Calculated properties

When the reaction [C2H5O]* + MoF6 → F* + [C2H5O]MoF5 at a full inhibitor layer of ethanol (bound by EtOH + OH* → C2H5O* + H2O; 3.4 per nm²) on amorphous SiO2 with 4.1 OH per nm² (1.45 nm² cell, gas at 10 Pa) is calculated with transition-state theory on HSE06-D3(BJ)//r²SCAN+rVV10 (remark: not checked against measurements; one patch of a glass that a learned potential made; the slab has a lower form; with estimated vibrations), the Arrhenius activation energy of the reaction from the adsorbed state (400 °C) is 1.02 eV, the log10 of the rate constant of the reaction from the adsorbed state in s⁻¹ (400 °C) is 3.6, the log10 of the reverse rate constant in s⁻¹ (400 °C) is 0.0 and the log10 of the reaction probability per collision (400 °C) is -9.7.
We ran transition-state theory on rev-vdW-DF2//r²SCAN+rVV10 on the reaction N-H* + Ru(C6H6)(chd) → N-Ru(C6H6)(chd·H)* (Ru(C6H6)(chd) = (benzene)(1,3-cyclohexadiene)ruthenium) on non-crystalline Si3N4 with 4.3 surface NH2 and 4.3 surface NH per square nanometer (1.16 nm² cell, gas at 10 Pa) (remark: this method missed its lab check on sticking probabilities; a lower path may exist; its edge-sharing tetrahedra may be unusually reactive; one patch of a glass that a learned potential made; other bonds change too; the slab has a lower form) and found that its Arrhenius activation energy of the reaction from the adsorbed state (250 °C) is 1.63 eV, its log10 of the rate constant of the reaction from the adsorbed state in s⁻¹ (250 °C) is -2.4, its log10 of the reverse rate constant in s⁻¹ (250 °C) is 7.5 and its log10 of the forward rate per site in s⁻¹, ignoring the reverse reaction (250 °C) is -9.7.
We ran transition-state theory on rev-vdW-DF2//r²SCAN+rVV10 on the reaction Ru(tmm)(CO)3 → C7H5O3Ru* + H* (by C-H scission; Ru(tmm)(CO)3 = tricarbonyl(trimethylenemethane)ruthenium) at a full inhibitor layer of 2,2,6,6-tetramethyl-3,5-heptanedione (enol) (bound by Hthd → C11H19O2* + ½ H2; 1.9 per nm²) on clean Ru(0001) (1.57 nm² cell, gas at 10 Pa) (remark: not checked against measurements; an unconfirmed saddle; the inhibitors move aside, over an unknown barrier; the top may be a constrained point on the way into the layer; with estimated vibrations) and found that its Arrhenius activation energy of the reaction from the adsorbed state (250 °C) is 2.30 eV, its log10 of the rate constant of the reaction from the adsorbed state in s⁻¹ (250 °C) is -9.7, its log10 of the reverse rate constant in s⁻¹ (250 °C) is 6.9 and its log10 of the reaction probability per collision (250 °C) is -24.2.